DFT results

Within HISS, an O vacancy near the interface of amorphous HfO2 on amorphous InGaZn4O7 (5.1 Å into the amorphous InGaZn4O7 from interface 2, at a site bonded to 2 Ga + 2 Zn) (remark: one site in one model; one charge is only metastable; the defect moves or rebonds away from this site; a lower structure may be missing; the same calculation in HSE06 missed its lab check) is found to have an E$_t$ − E$_v$ (+2/+1), a-InGaZn$_4$O$_7$ of 5.04 eV.